{"formula": "In3BP4", "sg": "P-43m", "xc": "PBE", "remark": "without LO-TO splitting", "highest zone-center phonon [cm-1]": 515}
{"formula": "PbZrO3", "sg": "No. 99", "xc": "HSE06@PBE", "calculated smallest direct gap [eV]": 3.683}
{"formula": "Sn6C5Ge", "sg": "No. 8", "xc": "PBEsol", "density of states within about 0.4 eV of the Fermi level [states/eV per atom]": 0.086}
{"formula": "SrZn2", "sg": "P6/mmm", "case": "at 3 GPa", "xc": "r2SCAN", "calculated band gap [eV]": 0.00}
{"formula": "LaNiHgSi", "sg": "No. 65", "case": "under biaxial strain of +1% in the (001) plane", "xc": "revPBE", "density of states within about 0.2 eV of the Fermi level [states/eV per atom]": 0.692}
{"formula": "L10 NiFe", "case": "uniaxial strain ε = +2% along [001]", "xc": "revPBE", "magnetic moment [μB/atom]": 1.67, "expt.": "unstrained Fe0.5Ni0.5 (alloy, Fm-3m): saturation moment per atom 1.56 μB (single crystal, 300 K, disordered, volume magnetization)"}
{"formula": "Sc2InN3", "sg": "P-3m1", "xc": "AM05", "volume [Å³/atom]": 11.6}
{"formula": "ordered Ta0.5Nb0.5P", "sg": "No. 44", "xc": "PET-OMat-S+D3(BJ) (machine-learned potential)", "shear modulus (Hill average) [GPa]": 119.8, "Young's modulus (Hill average) [GPa]": 301.4}
{"formula": "GaAlAsSb", "sg": "P3m1", "case": "+1.6% uniaxial strain along [0001], other dimensions held", "xc": "PET-OMAD-S (machine-learned potential)", "remark": "without LO-TO splitting", "highest zone-center phonon [cm-1]": 314}
{"formula": "Ag3Ga", "sg": "No. 221", "xc": "PBEsol", "volume [Å³/atom]": 16.4}
{"formula": "wurtzite HgTe", "xc": "PBEsol0", "remark": "doubtful: the k-mesh, or the interpolation on it, may be too coarse", "calculated band gap [eV]": 0.62, "expt.": "HgTe (F-43m): band gap 0.0 eV (300 K)"}
{"formula": "Co2NiIn3", "sg": "P-3m1", "xc": "PET-OMat-S (machine-learned potential)", "bulk modulus [GPa]": 116}
{"formula": "Ta2Se5", "sg": "Pbam", "xc": "PBEsol", "density [g/cm³]": 6.346, "mean distance to the nearest neighbour [Å]": 2.429, "lattice constant a [Å]": 6.201, "lattice constant b [Å]": 16.01, "lattice constant c [Å]": 3.990, "mean distance from the Se site to its 2 nearest neighbours [Å]": 2.481}
{"formula": "YInV2O8", "sg": "No. 82", "xc": "PBEsol", "volume [Å³/atom]": 11.3}
{"formula": "InSc3O6", "sg": "No. 6", "case": "P = 4 GPa", "xc": "r2SCAN", "volume [Å³/atom]": 12.3}
{"formula": "BaCaZr2O6", "sg": "Amm2", "xc": "PBEsol", "volume [Å³/atom]": 14.2}
{"formula": "CoCuAl2", "sg": "No. 160", "xc": "EAM (force field)", "remark": "doubtful: it relaxed to a cell whose proportions differ from the given one's by over 8%", "volume [Å³/atom]": 14.0}
{"formula": "Co5PdNi4", "sg": "No. 156", "case": "under biaxial strain of -1.5% in the (0001) plane", "xc": "PBEsol", "magnetic moment [μB/atom]": 1.10}
{"formula": "Pd2Se3S", "sg": "P21", "case": "-1% biaxial strain in the (001) plane", "xc": "rev-vdW-DF2", "longest distance from Pd to its first shell of neighbours [Å]": 2.484, "strain normal to the (001) plane [%]": 2.934}
{"formula": "Au5Cu3Sn8", "sg": "No. 10", "case": "ε = +2% along [001], all other strain components zero", "xc": "PET-MAD-S 1.6 (machine-learned potential)", "energy relative to the unstrained cell [meV/atom]": 3.817, "uniaxial stress, positive in tension [GPa]": 2.729}
{"formula": "Ge3C5", "sg": "P-43m", "xc": "PBEsol", "bulk modulus [GPa]": 221}
{"formula": "Ca2NH", "sg": "No. 164", "case": "ε = -3% along [0001], all other strain components zero", "xc": "PBEsol", "static dielectric constant": 15.8}
{"formula": "3C-SiC", "sg": "F-43m", "case": "-0.5% uniaxial strain along [001]", "xc": "SCAN", "hole mass (harmonic mean over directions) [m_e]": 0.476, "energy relative to the unstrained cell [meV/atom]": 0.310, "uniaxial stress, positive in tension [GPa]": -1.749, "expt.": "unstrained SiC (3C, F-43m): hole mass 0.45 m_e"}
{"formula": "TaMo3C4", "sg": "No. 221", "xc": "PBE", "bulk modulus [GPa]": 332}